Simulation summary

crystal & symmetry & system & experiment & method & remark & work function [eV] \\
\hline
Ni & Fm-3m & (001) surface, 7.0 Å film & work function = 5.22 eV ((001) face) & vdW-DF-cx & - & 5.06 \\
rhombohedral CoRh & R$\bar{3}$m & (11$\bar{2}$0) surface plane, 6.6 Å thick film & - & GGA-PBE & - & 4.44 \\
β-NiH & - & (001) surface plane, 9.3 Å thick film & - & WC & - & 4.94 \\
TiTaSi$_{2}$ & - & (100) thin film, approximately 10 Å thick, indexed in the ordered unit cell, with Zr on the outermost Ti sites & - & GGA-PBE & - & 3.93 \\
Ag2PdSn & P3m1 & (11-20) surface, 7.7 Å film & - & GGA-PBEsol & - & 4.23 \\
Al$_{3}$In & - & (0001) thin film, thickness ≈ 8 Å, Ag substituted for the outermost In & - & GGA-PBE & - & 4.10 \\
orthorhombic Mo$_{2}$GeSi$_{3}$ & Amm2 & (010) surface plane, 4.6 Å thick film & - & GGA-PBEsol & - & 4.32 \\
orthorhombic TiZrSi$_{2}$ & Pmn2$_{1}$ & (100) surface plane, 3.7 Å thick film & - & WC & - & 4.08 \\
monoclinic Al$_{4}$Cu & C2/m & (001) surface plane, 11.9 Å thick film & - & PBE+D3 & - & 4.48 \\
rhombohedral NiTiSi$_{4}$ & R$\bar{3}$m & (11$\bar{2}$0) surface plane, 3.6 Å thick film & - & GGA-PBE & - & 4.05 \\
orthorhombic Ce$_{2}$SiGe & Pmn2$_{1}$ & (100) surface plane, 3.9 Å thick film & - & DFT-LDA & - & 3.02 \\
trigonal Al$_{2}$Zn & P$\bar{3}$m1 & (10$\bar{1}$0) surface plane, 9.7 Å thick film & - & GGA-PBEsol & - & 4.17 \\
tetragonal Ni$_{2}$B & I4/mcm & (101) surface plane, 8.1 Å thick film & - & GGA-PBE & - & 4.83 \\
hexagonal SnCu$_{3}$ & P6$_{3}$/mmc & (0001) surface plane, 6.4 Å thick film & - & GGA-PBE & - & 4.58 \\
CsCl-type FeCo & - & (110) surface plane, 6.0 Å thick film & - & GGA-PBEsol & - & 4.91 \\
FeNbO4 & Cmmm & (100) surface, 9.8 Å film & - & GGA-PBEsol & not the ground state & 5.59 \\
MnP-type NiGe & - & (001) surface plane, 8.6 Å thick film & - & r²SCAN & - & 4.62 \\
tetragonal Pt$_{2}$YSi$_{2}$ & P4/nmm & (100) surface plane, 8.4 Å thick film & - & rev-vdW-DF2 & - & 4.54 \\
GaCuO$_{2}$ & - & F$_\text{O}$ (site 3 of 4) in a sheet, 6.25% F substitution & - & GGA-PBEsol & doubtful & 4.71 \\
lonsdaleite-type Sn & - & (0001) surface plane, d$_{slab}$ = 18.9 Å, hydrogen termination & - & revPBE+D3(BJ) & - & 4.17 \\
PtSi4 & P4/nbm & (101) surface, 3.6 Å film & - & GGA-PBEsol & - & 4.40 \\
AlB2-type CrB$_{2}$ & P6/mmm & (11$\bar{2}$0) surface plane, 4.4 Å thick film & CrB2 (P6/mmm): work function = 3.36 eV (probably effective work function, thermionic emission) & DFT-LDA & - & 5.83 \\
PdSeS & Pca21 & (010) surface, 5.7 Å film & - & GGA-PBEsol & - & 4.80 \\
monoclinic Ni$_{6}$Pt & C2/m & (100) surface plane, 14.9 Å thick film & - & DFT-LDA & - & 5.09 \\
TiPtSe3Te & - & As substituting for Te in a sheet, 12.5% As & - & GGA-PBEsol & doubtful & 4.57 \\
ZrTaC2 & R-3m & (11-20) surface, 9.6 Å film & - & GGA-PBEsol & - & 3.67 \\
CoReB & - & (100) thin film, thickness ≈ 8 Å, Pt substituted for the outermost Co & - & GGA-PBE & - & 5.42 \\
Al & - & (110) thin film, thickness ≈ 10 Å, Co substituted for the outermost Al & - & DFT-LDA & - & 4.65 \\
orthorhombic NbTa$_{3}$TiC$_{5}$ & Imm2 & (010) surface plane, 4.4 Å thick film & - & DFT-LDA & - & 3.60 \\
Cu$_{3}$Si & - & (100) thin film, thickness ≈ 7 Å, Au substituted for the outermost Cu & - & DFT-LDA & - & 5.22 \\
monoclinic Ta$_{2}$As$_{3}$P & Cm & (010) surface plane, 6.7 Å thick film & - & GGA-PBEsol & - & 4.64 \\
CoRuSi$_{2}$ & - & (100) thin film, thickness ≈ 9 Å, Pt substituted for the outermost Ru & - & r²SCAN & doubtful & 4.92 \\